AlBa$_{2}$NdO$_{5}$ [P2$_{1}$, No. 4] | DD-RSH-CAM (remark: 4f levels left out) | theoretical band gap 6.75 eV